DFT results

a vacuum-separated Hf0.5Zr0.5O2 (-111) slab containing 6 cation layers and constructed from the monoclinic structure (space group P21/c) (alternating Hf and Zr layers, bare, 2 Nd and 1 V_O per 44 Å² cell with Nd substituted for Hf, dopants in the outermost cation layer) was studied in one-shot HSE06 on r²SCAN+rVV10 orbitals and geometries (remark: the same calculation in r2SCAN+rVV10 missed its lab check), where its segregation energy from the film's middle (negative if favorable) equals -1.300 eV per Nd.